Crystal	Symmetry	System	Method	Remark	Result	experimental value
alpha-quartz SiO2	P3221	S on O's site next to interstitial Na	HSE06	the host may rearrange around Na_i(-1)	binding energy of the complex (positive if bound) for Fermi level at the conduction band minimum 1.10 eV	-
(101̄10) rhombohedral Zr₅C₄O surface	R3̄m	top layer Zr₅C₄O, then Zr₅C₄O	r2SCAN	-	specific surface energy 1.63 J/m2	-
hexagonal Sc₄SbS₃	P6₃/mmc	-	r2SCAN	-	Fermi-level density of states g(EF) in the presence of SOC 0.55 per eV per atom	-
rhombohedral BaTiO₃	-	Ni_{Ba} center	HSE06	-	0–0 transition energy for electron capture starting from charge state +1 2.70 eV; reorganisation energy λ for electron capture by a centre of charge +1 1.49 eV; average vibrational quantum for electron capture by a centre of charge +1 70 meV; Huang–Rhys factor (lower bound) for electron capture in the +1 charge state 21.3; classical ΔEb for nonradiative electron capture at charge +1 0.25 eV; peak photon energy emitted if electron capture by the +1 charge state is radiative 1.22 eV	-
(0001) trigonal indium molybdenum oxide InMoO₄ surface	P3̄m1	top layer half a layer of In, then O	r²SCAN+U	-	outward relaxation of surface In atoms relative to the slab center -0.29 Å	-
triclinic gallium aluminum oxide GaAl₃O₆	P1̄	Mg_{Ga} center	r²SCAN with HSE06 band edges	further charges may be stable	free-to-bound emission linewidth at room temperature (electron capture in charge state 0) 0.77 eV	-
Al11O15N	P1	neutral Al vacancy, site 1a at 0.76 0.75 0.74, Al-rich	r2SCAN	-	defect formation energy 9.05 eV	-
(001) orthorhombic tungsten carbide W₂C surface	Pbcn	top layer W, then W	r2SCAN	-	E_vac − EF 4.70 eV	W2C (phase not stated): work function = 3.8 eV